formula & space group & functional & remark & ΔHf [eV/atom] & measured \\
\hline
CrSi (chromium monosilicide) & P6_3/mmc, hexagonal & MACE-MPA-0 (machine-learned potential) & - & 0.56 & CrSi (P213): formation enthalpy = -53.3 kJ/mol, or -0.276 eV/atom (298 K, Knudsen effusion mass spectrometry) \\
Cs2CuInI6 & Fm-3m, cubic & r2SCAN+SOC & doubtful: it includes the strain energy of another functional's geometry & -1.12 & - \\
ZrTe & Fm-3m & DFT (PBEsol) & - & -0.57 & - \\
HfVS4 & R-3m & DFT (PBEsol) & - & -0.93 & - \\
W2Nb2Se3Te5 & P3m1, trigonal & PET-OMat-S (machine-learned potential) & doubtful: it includes the strain energy of another functional's geometry & -0.40 & - \\
anatase titanium dioxide & I4_1/amd, tetragonal & r2SCAN meta-GGA & doubtful: it includes the strain energy of another functional's geometry & -3.37 & formation enthalpy = -218.1 kcal/mol (anatase, 298 K) \\
HfZrO4 (HZO) & Pmmn, orthorhombic & DFT (PBE) & - & -3.42 & - \\
LiCd5O3F5 & R3m & DFT (PBEsol) & - & -1.71 & - \\
HfMoVC2 & R3m, rhombohedral & DFT (PBEsol) & - & -0.51 & - \\
NaNbO2 & P63/mmc & optB88-vdW & doubtful: it includes the strain energy of another functional's geometry & -2.54 & - \\
TaSi5C3Ge3 & Cm, monoclinic & DFT (PBEsol) & - & 0.19 & - \\
WV7N8 & P-3m1, trigonal & DFT (PBE) & doubtful: it includes the strain energy of another functional's geometry & -1.03 & - \\